Computed values

Task: estimate the r2SCAN meta-GGA result for an O atom (bonded to 1 In and 2 Ga; 3.06 Å from the defect) at an O vacancy holding one H (charge +1; as H on metal; the missing O was bonded to 3 Ga; nearest metals Ga at 1.8 Å, Ga at 2.0 Å, Ga at 2.2 Å, Ga at 3.1 Å and Zn at 3.1 Å) in non-crystalline In–Ga–Zn oxide with [In]:[Ga]:[Zn] = 1:4:1 (remark: not checked against measurements; a learned potential made the glass; without the cell's charged background, about 0.2 eV higher per unit of positive charge; with the core hole its sign may differ).
Answer: initial-state O 1s binding-energy shift (relative to its element's mean in the defect-free film) 0.16 eV and initial-state O 1s binding-energy shift (relative to the same atom without the defect) 0.18 eV

Task: estimate the r2SCAN meta-GGA result for an O atom (bonded to 2 In and 1 Ga; 2.69 Å from the defect) at an O vacancy (charge +2; the missing O was bonded to 3 In and 1 Ga; nearest metals In at 2.4 Å, In at 2.4 Å, In at 2.7 Å, Ga at 3.0 Å and Ga at 3.5 Å) in a-In-Ga-O (cation ratio In:Ga = 3:1) (remark: not checked against measurements; a learned potential made the glass; includes a lasting rearrangement of the glass; without the cell's charged background, about 0.2 eV higher per unit of positive charge; with the core hole its sign may differ).
Answer: initial-state O 1s binding-energy shift (relative to its element's mean in the defect-free film) -0.15 eV and initial-state O 1s binding-energy shift (relative to the same atom without the defect) 0.21 eV

Task: estimate the r2SCAN meta-GGA result for an O atom (bonded to 1 Ga and 2 Zn; 3.27 Å from the defect) at an O vacancy (charge 0; the missing O was bonded to 1 Ga and 2 Zn; nearest metals Zn at 1.7 Å, Ga at 1.9 Å, Zn at 2.5 Å, Zn at 3.3 Å and Ga at 3.8 Å) in amorphous InGaZnO4 of low density (5.53 g/cm³) (remark: not checked against measurements; a learned potential made the glass; it may ionize in a larger cell; with the core hole its sign may differ).
Answer: initial-state O 1s binding-energy shift (relative to its element's mean in the defect-free film) -0.40 eV and initial-state O 1s binding-energy shift (relative to the same atom without the defect) 0.06 eV

Task: estimate the r2SCAN meta-GGA result for an O atom (bonded to 2 In and 1 Zn; 2.93 Å from the defect) at an O vacancy (charge +2; the missing O was bonded to 3 In and 1 Zn; nearest metals In at 2.3 Å, Zn at 2.5 Å, In at 2.7 Å, In at 3.2 Å and In at 3.3 Å) in a-In-Zn-O (cation ratio In:Zn = 1:2) (remark: not checked against measurements; a learned potential made the glass; without the cell's charged background, about 0.2 eV higher per unit of positive charge; with the core hole its sign may differ).
Answer: initial-state O 1s binding-energy shift (relative to its element's mean in the defect-free film) -0.35 eV and initial-state O 1s binding-energy shift (relative to the same atom without the defect) 0.24 eV